Calculated properties

crystal, space group, system, theory, remark, result
TaNb3Pt8, Immm, -, HSE06, -, density of states within about 0.4 eV of the Fermi level 0.322 states/eV per atom
SrMg6Zn4, P-6m2, -, r2SCAN+rVV10+SOC, -, density of states within about 0.4 eV of the Fermi level 0.357 states/eV per atom
Hf3TaAl2C2, P3m1, -, LAK, -, density of states within about 0.4 eV of the Fermi level 0.281 states/eV per atom
Cd3Zn3SeTe5, P2/m, P = 1.5 GPa, r2SCAN, -, density of states within about 0.4 eV of the Fermi level 0.312 states/eV per atom
Au2SnBi, P-6m2, "P-6m2-ordered, unlike-pair fraction 100%", r2SCAN+D3(BJ), -, density of states within about 0.4 eV of the Fermi level 0.394 states/eV per atom
Ti2Ta2Se7Te, Pm, under biaxial strain of -1% in the (001) plane, rev-vdW-DF2, -, "density of states within about 0.4 eV of the Fermi level 0.474 states/eV per atom; energy relative to the unstrained cell 2.207 meV/atom; mean in-plane stress, positive in tension -1.405 GPa"
Y5Ti3N8, R-3m, under uniaxial strain of -1.6% in the [1-100] direction, HSE06, -, "density of states within about 0.4 eV of the Fermi level 0.217 states/eV per atom; energy relative to the unstrained cell 3.647 meV/atom; uniaxial stress, positive in tension -5.963 GPa"
IrPt4Ni3Si4, Pm, -, r2SCAN, -, density of states within about 0.4 eV of the Fermi level 0.237 states/eV per atom
Cu8InSn2, C2/m, -, rev-vdW-DF2, -, density of states within about 0.4 eV of the Fermi level 0.295 states/eV per atom
IrAl2BiO8, Cmmm, -, PBEsol, -, density of states within about 0.4 eV of the Fermi level 0.311 states/eV per atom; spin polarisation near the Fermi level 5.77 %; largest spin moment on one atom 0.486 μB
NbPdSi, Pnma, under biaxial strain of -1.2% in the (010) plane, r2SCAN+SOC, "doubtful: the average over energy may be far from the value at the Fermi level itself, and can even change the other way", density of states within about 0.4 eV of the Fermi level 0.529 states/eV per atom
MoMnAs, P-43m, +1.5% uniaxial strain along [110], LDA, -, density of states within about 0.4 eV of the Fermi level 0.493 states/eV per atom
C10H8Cl2AgI2N2, P-1, "(001) biaxial strain, ε_∥ = -3.6%, ε_⊥ = 0", v2-sregTM, -, density of states within about 0.4 eV of the Fermi level 0.109 states/eV per atom
Sc2BiSb, P63/mmc, -, HSE06, -, density of states within about 0.4 eV of the Fermi level 0.158 states/eV per atom
Pd4Cu3Ga, Cmmm, "Cmmm-ordered, unlike-pair fraction 33%", rMS-RPBEl, -, density of states within about 0.4 eV of the Fermi level 0.263 states/eV per atom
WTiO4, I41md, under biaxial strain of +2.4% in the (001) plane, MVS, "doubtful: the average over energy may be far from the value at the Fermi level itself, and can even change the other way", density of states within about 0.4 eV of the Fermi level 0.462 states/eV per atom